{"compound": "C2H7FeO8P", "space_group": "P21/c", "method": "r2SCAN+U+rVV10", "dE_g/dP [meV/GPa]": -40.4, "computed volumetric deformation potential of the energy gap [eV]": 1.78, "computed slope of the minimum direct gap vs. ln(V/V0) [eV]": 1.71, "d(log moment)/d(log volume)": 0.00, "inverse volume compressibility [GPa]": 44.0}
{"compound": "C2H10As2N2O4", "space_group": "C2/c", "method": "r2SCAN+rVV10", "dE_g/dP [meV/GPa]": -15.7, "computed volumetric deformation potential of the energy gap [eV]": 0.30, "computed slope of the minimum direct gap vs. ln(V/V0) [eV]": -0.01, "inverse volume compressibility [GPa]": 19.1}
{"compound": "Ba3SnS5", "space_group": "I4/mcm", "method": "r2SCAN+rVV10", "dE_g/dP [meV/GPa]": -4.0, "computed volumetric deformation potential of the energy gap [eV]": 0.16, "computed slope of the minimum direct gap vs. ln(V/V0) [eV]": 0.16, "inverse volume compressibility [GPa]": 40.8}
{"compound": "lithium niobium oxide (Li6Nb2O7)", "space_group": "P-1", "method": "r²SCAN", "dE_g/dP [meV/GPa]": -28.2, "computed volumetric deformation potential of the energy gap [eV]": 2.76, "computed slope of the minimum direct gap vs. ln(V/V0) [eV]": 1.94, "inverse volume compressibility [GPa]": 98.0}
{"compound": "SiAsS", "space_group": "P-1", "method": "r2SCAN+rVV10", "dE_g/dP [meV/GPa]": 8.0, "computed volumetric deformation potential of the energy gap [eV]": -0.15, "computed slope of the minimum direct gap vs. ln(V/V0) [eV]": 0.99, "inverse volume compressibility [GPa]": 18.5}
{"compound": "CuC5NH5Cl3", "space_group": "P-1", "method": "r2SCAN+rVV10", "dE_g/dP [meV/GPa]": -23.1, "computed volumetric deformation potential of the energy gap [eV]": 0.47, "computed slope of the minimum direct gap vs. ln(V/V0) [eV]": 0.11, "d(log moment)/d(log volume)": 0.06, "inverse volume compressibility [GPa]": 20.5}
{"compound": "LiZnPO4", "space_group": "Pna21", "method": "r²SCAN", "dE_g/dP [meV/GPa]": 50.7, "computed volumetric deformation potential of the energy gap [eV]": -2.96, "computed slope of the minimum direct gap vs. ln(V/V0) [eV]": -2.70, "inverse volume compressibility [GPa]": 58.4}
{"compound": "cesium silver bromide (CsAgBr2)", "space_group": "P4/nmm", "method": "r2SCAN+rVV10", "dE_g/dP [meV/GPa]": 110, "computed volumetric deformation potential of the energy gap [eV]": -2.16, "computed slope of the minimum direct gap vs. ln(V/V0) [eV]": -2.12, "inverse volume compressibility [GPa]": 19.7}
{"compound": "CuS3O9", "space_group": "Cc", "method": "r²SCAN", "dE_g/dP [meV/GPa]": 84.3, "computed volumetric deformation potential of the energy gap [eV]": -3.02, "computed slope of the minimum direct gap vs. ln(V/V0) [eV]": -2.63, "d(log moment)/d(log volume)": -0.07, "inverse volume compressibility [GPa]": 35.8}
{"compound": "FeSO4·2H2O", "space_group": "Pccn", "method": "r2SCAN+U", "dE_g/dP [meV/GPa]": -6.1, "computed volumetric deformation potential of the energy gap [eV]": 0.30, "computed slope of the minimum direct gap vs. ln(V/V0) [eV]": 0.30, "d(log moment)/d(log volume)": 0.00, "inverse volume compressibility [GPa]": 48.9}
{"compound": "KMnCl3·2H2O", "space_group": "P-1", "method": "r2SCAN+U", "dE_g/dP [meV/GPa]": 103, "computed volumetric deformation potential of the energy gap [eV]": -1.95, "computed slope of the minimum direct gap vs. ln(V/V0) [eV]": -1.86, "d(log moment)/d(log volume)": 0.00, "inverse volume compressibility [GPa]": 18.9}
{"compound": "SrMg3(P2O7)2", "space_group": "P21/c", "method": "r²SCAN", "dE_g/dP [meV/GPa]": 47.4, "computed volumetric deformation potential of the energy gap [eV]": -4.39, "computed slope of the minimum direct gap vs. ln(V/V0) [eV]": -4.39, "inverse volume compressibility [GPa]": 92.7}
{"compound": "calcium zinc iridium oxide (CaZn2IrO6)", "space_group": "C2/c", "method": "r²SCAN", "dE_g/dP [meV/GPa]": -10.8, "computed volumetric deformation potential of the energy gap [eV]": 1.45, "computed slope of the minimum direct gap vs. ln(V/V0) [eV]": 0.70, "d(log moment)/d(log volume)": 0.35, "inverse volume compressibility [GPa]": 135}
{"compound": "calcite (calcium carbonate)", "method": "r²SCAN", "dE_g/dP [meV/GPa]": 21.1, "computed volumetric deformation potential of the energy gap [eV]": -1.67, "computed slope of the minimum direct gap vs. ln(V/V0) [eV]": -0.78, "inverse volume compressibility [GPa]": 79.4, "experimental value": "bulk modulus 76.8 GPa (calcite, isotropic polycrystal average)"}
{"compound": "indium gallium chromium oxide (InGaCr2O6)", "space_group": "R3", "method": "r2SCAN+U", "dE_g/dP [meV/GPa]": 12.1, "computed volumetric deformation potential of the energy gap [eV]": -2.60, "computed slope of the minimum direct gap vs. ln(V/V0) [eV]": -2.60, "d(log moment)/d(log volume)": 0.18, "inverse volume compressibility [GPa]": 215}
{"compound": "Ba2LaInSe4", "space_group": "P2/m", "method": "r2SCAN+rVV10", "dE_g/dP [meV/GPa]": -130, "computed volumetric deformation potential of the energy gap [eV]": 5.40, "computed slope of the minimum direct gap vs. ln(V/V0) [eV]": 4.48, "inverse volume compressibility [GPa]": 41.5}